Task: estimate the LDA result for Zr₃HfC₂N₂ (#8) ((001)-plane biaxial strain: -3%).
Answer: length of lattice vector a 10.40 angstrom, unit cell dimension b 3.136 angstrom, c lattice constant 5.695 angstrom, crystallographic density Dx 9.165 g/cc, mean nearest-neighbour (NN) spacing 2.223 angstrom and min. C–1NN distance 2.211 angstrom